Simulation summary

Formula; Space group; System; Theory; Remark; Result
AlAsGaSb; R3m; +2% strain applied along the [0001] axis; DFT-PBEsol; without LO-TO splitting; highest optical phonon frequency at Γ 321 cm⁻¹
LiNaNb2O6; R3; +1.5% shear, axes [0001] and [11-20]; PET-OMat-S (machine-learned potential); -; "strain energy per atom 0.264 meV per atom; shearing stress 0.443 GPa"